Calculated properties

Task: estimate the HSE06 result for a (11-20) slab of Ba2Zn2O2SeTe (P3m1) (6.3 Å film).
Answer: calculated bandgap 3.04 eV

Q: What does MGGAC give for a (11-20) slab of CsRbO (R3m) (4.1 Å film)?
A: The calculated bandgap is 1.08 eV.